1. α-cristobalite SiO₂(101) slab terminated by single silanols at a coverage of 4.9 nm⁻², reaction O-H* + Mo(PhEt)2 → O-Mo(PhEt)(PhEt·H)* (Mo(PhEt)2 = bis(ethylbenzene)molybdenum), 1.63 nm² cell: rev-vdW-DF2//r2SCAN+rVV10 (remark: not checked against measurements) ΔEr for forming the adsorbed products from the non-interacting reactants -0.52 eV